DFT results

| Formula | System | Method | Interlayer binding energy E_b of the two sheets [J/m^2] |
|---|---|---|---|
| CaMgSbI | sheet, two layers, turned 180°, I over Ca | PET-OMat-S+D3(BJ) (machine-learned potential) | 0.205 |